First-principles data

According to r²SCAN, NaIH6 in R-3m has a lowest optical phonon at the zone centre (negative if imaginary) of -80.97 cm⁻¹, a mean electronic relative permittivity of 4.718 and a long-wavelength refractive index (mean over directions) of 2.172.